Task: estimate the PBEsol result for the (101) facet of Fe4Pt5Ni (P4/mmm, no. 123) (10.6 Å thick film).
Answer: density of states within about 0.2 eV of the Fermi energy 0.954 states/eV per atom, spin polarization around the Fermi energy -45.67 % and largest on-site spin moment 3.078 Bohr magnetons

Q: What does MS-B86bl give for NbBC (P-6m2, no. 187)?
A: The ΔH_f is -0.20 eV atom⁻¹.

Q: What does TM give for a neutral Mg vacancy (site 2 of 2) in Mg2CdTeO6 (R3) (40-atom cell, from the pure elements) (remark: doubtful: it includes the strain energy of another functional's geometry)?
A: The ΔE_f is 9.04 eV.

Task: estimate the r2SCAN+SOC result for Mg2ZnGa9 (P4/mmm, no. 123).
Answer: density of states within about 0.4 eV of the Fermi energy 0.330 states/eV per atom

Q: What does HSE06 give for nitrogen-site arsenic (As_{N}) in HfNH (F-43m, no. 216) (x_As = 7.69%)?
A: The lattice parameter along the a axis is 5.013 Å, the average of the 4 shortest interatomic distances from the doping site is 2.487 Å and the relative change in volume per atom is 5.070 %.

Task: estimate the LDA result for the (110) facet of HfCrFeAl (F-43m, no. 216) (6.5 Å thick film).
Answer: largest on-site spin moment 2.996 Bohr magnetons

Task: estimate the PBEsol result for a neutral lanthanum-site vacancy (V_{La}) in LaBiO2Te (I4mm, no. 107) (25-atom supercell, elemental reference states) (remark: doubtful: the cell, or its vacuum, may be too small for this result).
Answer: ΔE_f 8.80 eV

Task: estimate the PBEsol+DMFT result for γ′-Ni3Al.
Answer: largest long-lived d-shell local moment in the paramagnetic state 0.150 Bohr magnetons and largest instantaneous d-electron local moment 0.998 Bohr magnetons

Task: estimate the PBEsol result for a neutral calcium-on-lanthanum antisite (Ca_{La}) in CaLa2InO (P4/mmm, no. 123) (supercell of 30 atoms).
Answer: density of states within about 0.4 eV of the Fermi energy 0.552 states/eV per atom

Task: estimate the PBEsol+DMFT result for iridium-site cobalt (Co_{Ir}) in Ir2NiGa (Fm-3m, no. 225) (substituted fraction x = 1/16).
Answer: largest long-lived d-shell local moment in the paramagnetic state 1.057 Bohr magnetons and largest instantaneous d-electron local moment 1.647 Bohr magnetons

Task: estimate the HSE12s result for the (110) facet of ScAgZn2 (Fm-3m, no. 225) (4.5 Å thick film) (remark: doubtful: it includes the strain energy of another functional's geometry).
Answer: surface energy σ 1.04 J/m²

Task: estimate the HSE06 result for La4Y2PSb5 (P-1, no. 2).
Answer: density of states within about 0.4 eV of the Fermi energy 0.100 states/eV per atom

Task: estimate the OFR2 result for U2IrC2 (I4/mmm).
Answer: density of states within about 0.4 eV of the Fermi energy 1.264 states/eV per atom, spin polarization around the Fermi energy 53.46 % and largest on-site spin moment 1.001 Bohr magnetons

Q: What does HSE06+D3(BJ) give for 1T'-TaTe2 (C2/m, no. 12)?
A: The density of states within about 0.4 eV of the Fermi energy is 0.268 states/eV per atom.

Q: What does MACE-MPA-0 (machine-learned potential) give for Ag substituting for Mg (next to 3 Mg, 3 Pd and 1 Zn) in Mg6Pd2Zn (P-3m1) (1 in 24) (remark: doubtful: the cell, or its vacuum, may be too small for this result)?
A: The energy of substitution is -0.07 eV.

Task: estimate the HSE06 result for a neutral copper-site vacancy (V_{Cu}) in K4AuCuAs2 (C2/m, no. 12) (32-atom supercell, elemental reference states) (remark: doubtful: it includes the strain energy of another functional's geometry).
Answer: ΔE_f 1.36 eV